First-principles data

With PBEsol, we obtain for OTi₂Zr (space group Cmmm) (remark: without LO-TO splitting) a highest optical phonon frequency at Γ of 544 cm-1.
Calculations on GeRuSn (space group F-43m) with AM05 (remark: without LO-TO splitting) yield a highest optical phonon frequency at Γ of 174 cm-1.